Calculated properties

InGaS3 (R3m), orbitals: Ga In S by r²SCAN+rVV10 -> proportion of sulfur p states at the top of the valence band of a free-standing single layer 93 %, proportion of gallium s states at the bottom of the conduction band of a free-standing single layer 41 %, Ga p-projected share of the lowest unoccupied states of the isolated monolayer 15 %, proportion of indium s states at the bottom of the conduction band of a free-standing single layer 3 %, In p-projected share of the lowest unoccupied states of the isolated monolayer 0.0 %, proportion of sulfur s states at the bottom of the conduction band of a free-standing single layer 20 %
Ra3Au2 (R-3, no. 148) by DFT-r2SCAN -> calculated band-gap energy 0.0 eV